Calculated properties

Formula  Space group  Method  Formation energy from the elements [eV/atom]
Hf2PdIn  P4/mmm  HSE06  -0.43